{"compound": "monoclinic InVO4", "space_group": "C2/m", "method": "r²SCAN0", "calculated bandgap [eV]": 5.8}
{"compound": "tetragonal AlPdAu6", "space_group": "#139", "system": "keeping the MgPdAu6 lattice", "method": "LAK", "calculated bandgap [eV]": 0.0}